compound	space group	theory	remark	result
SrAu2O2	I41/amd	LDA+U	-	hole mass (harmonic mean over directions) 0.215 m_e
Na₂CuNbS₄	I4̄2m	r2SCAN	-	hole mass (harmonic mean over directions) 1.698 m_e
CsMg₄P₂As	P4/mmm	SG4	-	hole mass (harmonic mean over directions) 1.273 m_e; shear modulus (Hill average) 19.84 GPa; Young's modulus (Hill average) 48.70 GPa; elastic constant C11 83.83 GPa; elastic constant C12 15.07 GPa
Ba₂CdF₆	P3̄m1	mBEEF	doubtful	hole mass (harmonic mean over directions) 2.441 m_e
CsLiS	P4/nmm	LDA	doubtful	hole mass (harmonic mean over directions) 1.196 m_e
CaS₂	Cmcm	r2SCAN+D3(BJ)	-	hole mass (harmonic mean over directions) 0.545 m_e
KSrP	F-43m	r2SCAN	doubtful	hole mass (harmonic mean over directions) 1.457 m_e
MgCd₄Te₂Se₃	P1	vdW-DF3-opt2	-	hole mass (harmonic mean over directions) 0.201 m_e
BeZn₅Se₆	P3m1	GLLB-SC	-	hole mass (harmonic mean over directions) 0.367 m_e
Ti₃N₄	C2/m	AM05	doubtful: the gap is so narrow that the bands may be inverted	hole mass (harmonic mean over directions) 0.494 m_e
K2Na2SeTe	P4mm	LDA	doubtful	hole mass (harmonic mean over directions) 0.673 m_e
Mg₂HfGe₃O₁₀	Cm	r2SCAN	-	hole mass (harmonic mean over directions) 2.487 m_e; highest zone-centre vibration of the computed cell 830.0 cm⁻¹; energy of mixing from MgGe2O5 and MgHf2O5 in the Cmcm structure 32.51 meV/atom